DFT results

r²SCAN+rVV10 run on Hf(NEt2)4 adsorbed on amorphous SiO2 with 2.1 OSiMe3 and 2.1 OH per nm², molecular adsorption, coverage 0.69 nm⁻² (remark: one small patch, and a learned potential made the glass; the surface is metastable, as it has a lower form) finished: adsorption-induced deformation energy of the surface = 0.07 eV, molecular deformation energy on adsorption = 0.03 eV, interaction energy between the deformed adsorbate and the deformed surface = -1.04 eV, ΔE_c,nl on adsorption (nonlocal dispersion term) = -0.84 eV
r²SCAN+rVV10 run on adsorbed SH on hydroxylated alpha-Al₂O₃(0001), 15.3 bridging OH/nm², molecular adsorption, coverage 0.73 nm⁻² finished: adsorption-induced deformation energy of the surface = 0.06 eV, molecular deformation energy on adsorption = 0.00 eV, interaction energy between the deformed adsorbate and the deformed surface = -0.66 eV, ΔE_c,nl on adsorption (nonlocal dispersion term) = -0.14 eV, change in zero-point vibrational energy on adsorption = 0.06 eV, highest harmonic ν̃ of the adsorbate = 2689 cm^-1
r²SCAN+rVV10 run on trisilylamine adsorbed on Si(100)-(2×1), with one NH2 and one H on each dimer, and every NH2 on the same side of the row, coverage 0.85 per nm², intact finished: adsorption-induced deformation energy of the surface = 0.09 eV, molecular deformation energy on adsorption = 0.06 eV, interaction energy between the deformed adsorbate and the deformed surface = -0.66 eV, ΔE_c,nl on adsorption (nonlocal dispersion term) = -0.37 eV
r²SCAN+rVV10 run on H(ads) on amorphous HfO₂, OH coverage 6.7 groups/nm², 0.84/nm² coverage (remark: one small patch, and a learned potential made the glass) finished: adsorption-induced deformation energy of the surface = 1.92 eV, interaction energy between the deformed adsorbate and the deformed surface = -2.64 eV, ΔE_c,nl on adsorption (nonlocal dispersion term) = -0.06 eV, change in zero-point vibrational energy on adsorption = 0.31 eV, highest harmonic ν̃ of the adsorbate = 3718 cm^-1
r²SCAN+rVV10 run on AlMe2(OiPr) adsorbed on bare Ir(111), molecular adsorption, coverage 0.98 nm⁻² (remark: partly dissociated, with a bond stretched by over 18%) finished: adsorption-induced deformation energy of the surface = 0.34 eV, molecular deformation energy on adsorption = 2.71 eV, interaction energy between the deformed adsorbate and the deformed surface = -5.95 eV, ΔE_c,nl on adsorption (nonlocal dispersion term) = -0.82 eV
r²SCAN+rVV10 run on AlEt3 adsorbed on bare TiN(111), ending in Ti, coverage 1.08 per nm², intact (remark: the program warned about an electronic state; the slab's magnetism is unchecked; the slab's magnetism is probably much exaggerated; at best metastable, as a reacted form is lower in r2SCAN+rVV10) finished: adsorption-induced deformation energy of the surface = 0.16 eV, molecular deformation energy on adsorption = 2.77 eV, interaction energy between the deformed adsorbate and the deformed surface = -6.09 eV, ΔE_c,nl on adsorption (nonlocal dispersion term) = -0.75 eV
r²SCAN+rVV10 run on AlMe2Cl adsorbed on Ru(0001), with a quarter layer of O in hcp hollows (2×2), coverage 0.99 per nm², intact finished: adsorption-induced deformation energy of the surface = 0.18 eV, molecular deformation energy on adsorption = 0.70 eV, interaction energy between the deformed adsorbate and the deformed surface = -3.20 eV, ΔE_c,nl on adsorption (nonlocal dispersion term) = -0.50 eV
r²SCAN+rVV10 run on HfF₄ adsorbed on the bare (111) facet of Cu, molecular adsorption, coverage 1.14 nm⁻² finished: adsorption-induced deformation energy of the surface = 0.06 eV, molecular deformation energy on adsorption = 1.07 eV, interaction energy between the deformed adsorbate and the deformed surface = -1.78 eV, ΔE_c,nl on adsorption (nonlocal dispersion term) = -0.36 eV, change in zero-point vibrational energy on adsorption = 0.00 eV, highest harmonic ν̃ of the adsorbate = 664 cm^-1